First-principles data

Formula & Symmetry & Functional & Remark & Highest zone-center phonon [cm⁻¹] \\
\hline
BaFCl & No. 187 & r²SCAN & without LO-TO splitting & 280 \\